tetragonal In2Al2SbAs3 (space group P-4m2) was studied in MACE-MPA-0 (machine-learned potential) (remark: without LO-TO splitting), where its highest phonon wavenumber at q = 0 (without LO–TO splitting) equals 317 1/cm. Within HSE06, trigonal YCu3As2 (space group P-3m1) (same cell size and shape as YCu3P2) (remark: without LO-TO splitting) is found to have a highest phonon wavenumber at q = 0 (without LO–TO splitting) of 249 1/cm. Within HSE06, MAX-phase niobium germanium carbide (remark: without LO-TO splitting) is found to have a highest phonon wavenumber at q = 0 (without LO–TO splitting) of 634 1/cm. monoclinic Cs2RbTlF4 (space group P2/m) was studied in GGA-PBEsol (remark: without LO-TO splitting), where its highest phonon wavenumber at q = 0 (without LO–TO splitting) equals 231 1/cm. rhombohedral ordered Mg0.6Hg0.4Te (space group R3m) (under an applied pressure of 1 GPa) was studied in PET-MAD-S 1.6 (machine-learned potential) (remark: without LO-TO splitting), where its highest phonon wavenumber at q = 0 (without LO–TO splitting) equals 289 1/cm. CdSbCl (space group P21/m) was studied in r2SCAN+D3(BJ) (remark: doubtful: it relaxed to a cell whose proportions differ from the given one's by over 8%; without LO-TO splitting), where its highest phonon wavenumber at q = 0 (without LO–TO splitting) equals 221 1/cm. triclinic AgAuN4Te2 (space group P-1) (uniaxial [010] strain of +1.5%, laterally clamped) was studied in HSE06+D3 (remark: without LO-TO splitting), where its highest phonon wavenumber at q = 0 (without LO–TO splitting) equals 2547 1/cm. Within HSE06, Hf2WNi (space group P4/mmm) (on the lattice of Ti2WNi) (remark: without LO-TO splitting) is found to have a highest phonon wavenumber at q = 0 (without LO–TO splitting) of 223 1/cm. Within GGA-PBEsol, FeGa2Te4 (space group P-42m) (-2.4% uniaxial strain along [001]) (remark: not the ground state; without LO-TO splitting) is found to have a highest phonon wavenumber at q = 0 (without LO–TO splitting) of 234 1/cm. Within PET-OMAD-S (machine-learned potential), rhombohedral BeCd2ZnTe4 (space group R3m) (+1% (0001) biaxial strain) (remark: without LO-TO splitting) is found to have a highest phonon wavenumber at q = 0 (without LO–TO splitting) of 460 1/cm. Ir4NbV3 (space group I4/mmm) was studied in SevenNet-0 (machine-learned potential) (remark: without LO-TO splitting), where its highest phonon wavenumber at q = 0 (without LO–TO splitting) equals 180 1/cm. Within r²SCAN, rhombohedral SrLaAsS (space group R3m) (sheared by +5.4% between the [11-20] and [0001] axes) (remark: without LO-TO splitting) is found to have a highest phonon wavenumber at q = 0 (without LO–TO splitting) of 220 1/cm. rhombohedral Ti2VMo2 (space group R-3m) was studied in HISS (remark: without LO-TO splitting), where its highest phonon wavenumber at q = 0 (without LO–TO splitting) equals 273 1/cm. L12 trinickel silicide (sheared by +2.25% between the [110] and [001] axes) was studied in HSE06 (remark: without LO-TO splitting), where its highest phonon wavenumber at q = 0 (without LO–TO splitting) equals 340 1/cm. orthorhombic MgZn4S3Te2 (space group Imm2) (uniaxial [100] strain of +1%) was studied in r²SCAN (remark: without LO-TO splitting), where its highest phonon wavenumber at q = 0 (without LO–TO splitting) equals 353 1/cm. cubic Sc3Sb (space group Pm-3n) was studied in HSE06 (remark: without LO-TO splitting), where its highest phonon wavenumber at q = 0 (without LO–TO splitting) equals 336 1/cm. Within MACE-MPA-0 (machine-learned potential), Sc2InGaO6 (space group P-3m1) (remark: without LO-TO splitting) is found to have a highest phonon wavenumber at q = 0 (without LO–TO splitting) of 588 1/cm. Within GGA-PBEsol, LuTaO4 (space group P2/c) (+2.4% uniaxial strain along [010], other dimensions held) (remark: without LO-TO splitting) is found to have a highest phonon wavenumber at q = 0 (without LO–TO splitting) of 801 1/cm. Mg2ScSn (space group P4/mmm) (at 2 GPa) was studied in HSE06 (remark: without LO-TO splitting), where its highest phonon wavenumber at q = 0 (without LO–TO splitting) equals 286 1/cm. TiPt2S6 (space group C2/m) was studied in r2SCAN+D3(BJ) (remark: without LO-TO splitting), where its highest phonon wavenumber at q = 0 (without LO–TO splitting) equals 360 1/cm. Cd2ZnTe3 (space group P3m1) was studied in Stillinger-Weber (force field) (remark: without LO-TO splitting), where its highest phonon wavenumber at q = 0 (without LO–TO splitting) equals 263 1/cm. rhombohedral Ti3S (space group R-3c) was studied in GGA-PBEsol (remark: without LO-TO splitting), where its highest phonon wavenumber at q = 0 (without LO–TO splitting) equals 512 1/cm. Within r²SCAN, spinel nickel germanate (under an applied pressure of 8 GPa) (remark: without LO-TO splitting) is found to have a highest phonon wavenumber at q = 0 (without LO–TO splitting) of 777 1/cm. tetragonal ordered Cd0.75Hg0.25Pt (space group I4/mmm) was studied in GGA-PBEsol (remark: without LO-TO splitting), where its highest phonon wavenumber at q = 0 (without LO–TO splitting) equals 175 1/cm.